Calculated properties

## a-InGaZnO4, O atom (neighbours Ga at 1.81 Å (which has 4 O), Zn at 1.96 Å (4 O), In at 2.00 Å (4 O); 2.56 Å from the defect) at an O vacancy (charge +2; the missing O was bonded to 2 In and 1 Zn; nearest metals In at 2.0 Å, In at 2.1 Å, Zn at 2.8 Å, Zn at 3.5 Å and Ga at 3.6 Å)
LAK on r²SCAN geometries results
remark: such values missed their lab check; a learned potential made the glass; includes a lasting rearrangement of the glass; the sign means little, as η is near 1
¹⁷O NMR quadrupolar coupling parameter C_Q: 5.02 MHz
electric field gradient asymmetry parameter: 0.98